Simulation summary

β-magnesium silicide by WC+SOC (remark: doubtful: the gap is so narrow that the bands may be crossed or inverted) → theoretical band-gap energy 0.11 eV [measured: band gap = 0.77 eV (antifluorite, 0 K, indirect)]